DFT results

Crystal; Space group; System; Theory; Remark; Result
diamond-cubic Ge; Fd-3m; Ga on Ge's site next to interstitial O, at the measured lattice, charge -1, atom: Ge with 1 O at 1.81 Å, 1 Ga at 2.41 Å and 2 Ge at 2.42 Å, 1.8 Å from the defect; PBEsol ΔSCF on r2SCAN geometries; "such values missed their lab check; one k-point can split like atoms by about 0.3 eV; it made Ge-O's shifts about four times too small"; EB(Ge 2p) − EB(Ge 2p, perfect crystal) -0.32 eV
pseudomorphic Si₀.₅Ge₀.₅/Si(001); -; "Ge atom (bonded to 3 Si at 2.41 to 2.46 Å; 3.5 Å from the defect's centre; 0.5 Å into the Si0.5Ge0.5 from the interface) at a Si vacancy (charge -2; 2.0 Å into the Si from the interface) in a stack"; HSE06 ΔSCF; "atoms' shifts narrowly missed their lab check; one small model of the interface"; Ge 2p CLS vs. the mean BE in the defect-free Si₀.₅Ge₀.₅ interior -1.06 eV